Simulation summary

Au3Ag (R-3m, #166), neutral V_Au defect (site 4 of 4), 32-atom cell
functional: GGA-PBE
remark: doubtful
electronic DOS in a window of about ±0.4 eV centered on the Fermi energy: 0.325 states/eV per atom

Ga2NAs(11-20) (P3m1, #156), 7.3 Å film
functional: PBE+D3(BJ)
remark: doubtful: it includes the strain energy of another functional's geometry
surface energy γ: 0.31 J/m2

AgBiOCl2 (Cmcm, #63), isolated sheet, 2 layers
functional: r2SCAN+rVV10
remark: doubtful: the cells may differ in a second way, such as a distortion that only some of them made, so their differences needn't come from the stated change
hole effective mass mh* harmonically averaged over directions: 2.375 m_e

Ga4PAs3 (Amm2, #38), Se_P defect, 1 in 4
functional: GGA-PBE
lattice parameter a: 4.063 Å
lattice constant b: 8.088 Å
length of lattice vector c: 11.44 Å
average bond length at the dopant site (4 nearest neighbors): 2.601 Å
ΔV/V (per-atom volumes): 2.324 %

SnMgO2 (P2_1/m, #11)
functional: MACE-MPA-0 (machine-learned potential)
formation enthalpy: -1.94 eV/atom

Co2GeSi(001) (P2_1, #4), 13.5 Å film
functional: SevenNet-l3i5 (machine-learned potential)
surface energy γ: 1.59 J/m2

GaAlSb2 (Cm, #8), under -1.5% of biaxial strain in the (11-20) plane
functional: GGA-PBE
lattice parameter a: 7.487 Å
lattice constant b: 4.433 Å
length of lattice vector c: 7.114 Å

tetragonal iron telluride, isolated sheet, 1 layer
functional: PBE+D3(BJ)
formation enthalpy: 0.05 eV/atom

TaMoN2 (P-3m1), (10-10) surface, 7.5 Å film
functional: optB88-vdW
electronic DOS in a window of about ±0.2 eV centered on the Fermi energy: 0.454 states/eV per atom

MgZnO2(001) (I4_1/amd, #141), 8.5 Å film
functional: LDA
EA: 3.27 eV

Bi2RuFeO6 (R3)
functional: r2SCAN+rVV10
remark: not the ground state
electronic DOS in a window of about ±0.4 eV centered on the Fermi energy: 0.479 states/eV per atom
spin polarization P close to the Fermi level: 31.56 %
largest atomic spin magnetic moment: 3.730 μB

CaLaAlO4(100) (I4mm, #107), 5.6 Å film
functional: r²SCAN
surface energy γ: 1.57 J/m2

FeCo2NiB2 (Cm, #8)
functional: LDA
electronic DOS in a window of about ±0.4 eV centered on the Fermi energy: 0.967 states/eV per atom
spin polarization P close to the Fermi level: -47.90 %
largest atomic spin magnetic moment: 2.112 μB

Ag2BrI(11-20) (R3m, #160), 8.9 Å film
functional: GGA-PBEsol
VBM depth below vacuum: 5.89 eV

Li3Al2(0001) (R-3m, #166), 18.8 Å film
functional: PBE+D3(BJ)
work function Φ: 4.23 eV

La2Si3N4O3(100) (P-42_1m, #113), 3.9 Å film
functional: GGA-PBEsol
average nearest-neighbor distance ⟨dNN⟩: 1.798 Å
extent of the slab's atomic coordinates along the surface normal: 2.208 Å
minimum interatomic distance: 1.630 Å